Calculations on Sc6C3N2 in R-3m with r2SCAN yield a bulk elastic modulus of 124 GPa.